Simulation summary

Crystal  Space group  System  Method  Result
AlCo$_2$W  Fm$\bar{3}$m  spins antiparallel between neighbouring (110) planes  DFT (LDA)  density of states within about 0.4 eV of the Fermi level 1.109 states/eV per atom; largest spin moment on one atom 0.456 μB
PtSSe  P3m1  P3m1 order with 20% unlike pairs  PBE+D3(BJ)  density of states within about 0.4 eV of the Fermi level 0.199 states/eV per atom; energy relative to the P3m1 order with 60% unlike pairs 2.746 meV/atom